First-principles data

| crystal | case | theory | remark | result |
|---|---|---|---|---|
| gaseous triethylantimony (SbEt3) | Sb atom (bonded to 3 C), free molecule | PBEsol ΔSCF on r2SCAN+rVV10 geometries | its lab check passed, but lacked some of these elements | ΔBE(Sb 3d5/2) vs. gas-phase SbH₃ (reference Sb bonded to 3 H) -1.56 eV |
| adsorbate-free Cu (111) facet | Sb atom (bonded to 3 C, and to 3 Cu of the surface) of intact adsorbed SbMe3, surface coverage 1.14 nm⁻² | RPBE ΔSCF on r2SCAN+rVV10 geometries | not checked against measurements | core-level Sb 3d5/2 binding-energy shift (relative to Sb bonded to 3 C in gaseous SbMe3, after adding the adsorbate-free surface's work function) -0.66 eV |
| gaseous antimony triiodide (SbI3) | Sb atom (bonded to 3 I), free molecule | HSE06 ΔSCF on r2SCAN+rVV10 geometries | its lab check passed, but lacked some of these elements | ΔBE(Sb 3d5/2) vs. gas-phase SbH₃ (reference Sb bonded to 3 H) 1.15 eV |
| gaseous triethoxoantimony (Sb(OEt)3) | Sb atom (bonded to 3 O), free molecule | r2SCAN ΔSCF on r2SCAN+rVV10 geometries | its lab check passed, but lacked some of these elements | ΔBE(Sb 3d5/2) vs. gas-phase SbH₃ (reference Sb bonded to 3 H) 0.35 eV; initial-state Sb 3d5/2 chemical shift referenced to Sb bonded to 3 H atoms in the free SbH₃ molecule 0.72 eV; screening term in ΔE_B(Sb 3d5/2) relative to Sb bound to 3 H in SbH₃(g) -0.37 eV |